We ran r2SCAN on a Ga atom (bonded to 4 O; 3.69 Å from the defect) at an O vacancy (charge +2; the missing O was bonded to 1 In and 2 Ga; nearest metals Ga at 2.0 Å, In at 2.4 Å, Ga at 2.5 Å, Ga at 3.4 Å and Ga at 3.7 Å) in amorphous ternary oxide containing indium and gallium in a mole ratio of 1 to 5 (remark: such values missed their lab check; a learned potential made the glass; the structure isn't a minimum in HSE06; includes a lasting rearrangement of the glass) and found that its quadrupole coupling C_Q of ⁷¹Ga is 23.5 MHz and its field-gradient asymmetry η is 0.69.
We ran HSE06 on L21 AgAuZn2 (r2SCAN-optimized geometry) and found that its mean Fermi velocity is 16.7 ×10⁵ m/s.
When the reaction [C4H10O3Si]H* + HfCl4 → [C4H10O3Si]HfCl3* + HCl at a full inhibitor layer of butyltrihydroxysilane (bound by Si(nBu)(OH)3 + NH2* → SiC4H11O3* + NH3; 3.4 per nm²) on amorphous Si3N4 with surface densities of 4.3 NH2 and 4.3 NH per nm² (surface cell area 1.16 nm²) is calculated with r2SCAN+rVV10 (remark: not checked against measurements; from a constrained structure, not a true saddle; its edge-sharing tetrahedra may be unusually reactive; one patch of a glass that a learned potential made; the slab has a lower form; the top may be a constrained point on the way into the layer), the transition-state energy (relative to the separated reactants) is -0.50 eV.
When the reaction C-H* + RuO4 → C-(RuO4·H)* at a full inhibitor layer of butyl(dimethylamino)dimethylsilane (bound by SiMe2(nBu)(NMe2) + H* → SiC6H15* + C2H7N; 0.7 per nm²) on SiOCH, modeled as methylated amorphous SiO2 with 2.8 Si-CH3 and 1.4 OH per nm² (1.45 nm² supercell, gas pressure 10 Pa) is calculated with transition-state theory on optB88-vdW//r2SCAN+rVV10 (remark: not checked against measurements; one patch of a glass that a learned potential made; the product can fall back, so it assumes a further step that takes 1 s; the slab may have a lower form; with estimated vibrations), the log10 of the net rate per site in s⁻¹, ignoring competing reactions (150 °C) is -8.9, the log10 of the net rate per site in s⁻¹, ignoring competing reactions (250 °C) is -7.9 and the log10 of the net rate per site in s⁻¹, ignoring competing reactions (350 °C) is -8.6.